## pristine (0001) facet of α-phase Al₂O₃, C atom (bonded to 3 H and O) of intact adsorbed MeOH, coverage 0.73 per nm²
r2SCAN ΔSCF on r2SCAN+rVV10 geometries results
remark: not checked against measurements
core-level C 1s binding-energy shift (relative to C bonded to 3 H and O in gaseous MeOH): 0.26 eV
initial-state part of the C 1s shift (relative to C bonded to 3 H and O in gaseous MeOH): 1.33 eV
final-state (screening) part of the C 1s shift (relative to C bonded to 3 H and O in gaseous MeOH): -1.07 eV

## adsorbate-free Ru (0001) facet, C atom (bonded to 2 H and 2 C) of intact adsorbed Si(nPr)Cl3, coverage 0.99 per nm²
RPBE ΔSCF on r2SCAN+rVV10 geometries results
remark: not checked against measurements; at best metastable, as a reacted form is lower
core-level C 1s binding-energy shift (relative to C bonded to 2 H and 2 C in gaseous Si(nPr)Cl3, after adding the adsorbate-free surface's work function): -1.07 eV

## adsorbate-free Mo (110) facet, C atom (in CH3; bonded to 3 H, and to 3 Mo of the surface; one of 2 alike) of the adsorbed product of the step AlMe2* → AlMe* + Me* (earlier: AlMe3 monomer dissociates at its bond to Me), coverage 0.89 per nm²
PBEsol ΔSCF on r2SCAN+rVV10 geometries results
remark: not checked against measurements; the product may have lower forms
core-level C 1s binding-energy shift (relative to C bonded to 3 H and Al in gaseous AlMe3, after adding the adsorbate-free surface's work function): -0.50 eV

## low-cristobalite SiO₂(101) with surface Si–CH₃ species at an areal density of 4.9 nm⁻², C atom (in C5H8O2; bonded to H and 2 C) of reacted acetylacetone (enol) (turned into C6H11O2 (with CH3 from the slab, on Si)), coverage 0.61 per nm²
r2SCAN ΔSCF on r2SCAN+rVV10 geometries results
remark: not checked against measurements; other products may be lower
core-level C 1s binding-energy shift (relative to C bonded to H and 2 C in gaseous Hacac): -1.42 eV
initial-state part of the C 1s shift (relative to C bonded to H and 2 C in gaseous Hacac): -0.52 eV
final-state (screening) part of the C 1s shift (relative to C bonded to H and 2 C in gaseous Hacac): -0.90 eV

## NH₂/NH-terminated β-Si₃N₄(0001) with 6.0 NH₂ nm⁻² and 6.0 NH nm⁻², C atom (in C2H7GaN; bonded to 3 H and C) of the adsorbed product of the step N-GaEt2* + NH3 → N-GaEt(NH2)* + C2H6 (earlier: GaEt3 binds at N-H and loses Et as C2H6), coverage 0.67 per nm²
r2SCAN ΔSCF on r2SCAN+rVV10 geometries results
remark: not checked against measurements; the product may have lower forms
core-level C 1s binding-energy shift (relative to C bonded to 3 H and C in gaseous GaEt3): -1.44 eV
initial-state part of the C 1s shift (relative to C bonded to 3 H and C in gaseous GaEt3): -0.50 eV
final-state (screening) part of the C 1s shift (relative to C bonded to 3 H and C in gaseous GaEt3): -0.94 eV

## surface-hydroxylated m-HfO₂(1̄11) (2.3 OH_t and 2.3 OH_br per nm²), C atom (bonded to 3 H and Si; one of 3 alike) of intact adsorbed trimethyl(pyrrolidino)silane, coverage 0.76 per nm²
PBEsol ΔSCF on r2SCAN+rVV10 geometries results
remark: not checked against measurements
core-level C 1s binding-energy shift (relative to C bonded to 3 H and Si in gaseous SiMe3(NC4H8)): -0.39 eV

## hydroxylated monoclinic ZrO2(-111), with 4.5 bridging OH per nm², C atom (in C2H3O2; bonded to 2 O and C) of reacted acetic acid (split into C2H3O2 (on Zr) and H (on O)), coverage 0.75 per nm²
PBEsol ΔSCF on r2SCAN+rVV10 geometries results
remark: not checked against measurements; other products may be lower; less sure, as electrons probably drifted into a level that the hole pulls down
core-level C 1s binding-energy shift (relative to C bonded to 2 O and C in gaseous AcOH): -1.84 eV

## OH- and H-passivated Si(100)-2×1 (one of each per dimer, OH lining one side of the row and H the other), C atom (bonded to H, 2 C and Mg; one of 10 alike) of intact adsorbed MgCp2, coverage 0.85 per nm²
PBEsol ΔSCF on r2SCAN+rVV10 geometries results
remark: not checked against measurements
core-level C 1s binding-energy shift (relative to C bonded to H, 2 C and Mg in gaseous MgCp2): -1.76 eV